Formula, Space group, System, Method, Remark, E_f [eV]
HfTiGe, I4/mmm, "neutral Ge-on-Hf antisite, 30-atom cell, from the pure elements", HSE06, doubtful: it includes the strain energy of another functional's geometry, 3.1
InKTe2, No. 140, "neutral potassium-site vacancy, 32-atom cell, chemical potentials of the pure elements", r2SCAN+rVV10, -, 3.3
La5GeSe4, No. 87, "neutral native selenium interstitial, 30-atom cell, chemical potentials of the pure elements", PBEsol, -, 0.7
Sn4AgAuNi2, No. 12, "neutral tin-site vacancy (next to 1 Ag, 2 Au and 3 Ni), 32-atom cell, chemical potentials of the pure elements", optB88-vdW, doubtful: it includes the strain energy of another functional's geometry, 1.8
ZnHf4N2S, No. 187, "neutral nitrogen-site vacancy, 32-atom cell, chemical potentials of the pure elements", PBEsol, -, 4.2
NbTiSi2As2, No. 99, "neutral silicon-site vacancy, 24-atom cell, chemical potentials of the pure elements", r2SCAN, -, 2.1
La4Si3, No. 220, "neutral lanthanum-site vacancy, La-rich limit, 28-atom supercell", PET-MAD-S 1.6 (machine-learned potential), -, 3.5
ordered Ti2Ga0.5Al0.5N, No. 187, "neutral aluminum-site vacancy, 32-atom cell, chemical potentials of the pure elements", PET-OMat-S (machine-learned potential), -, 2.8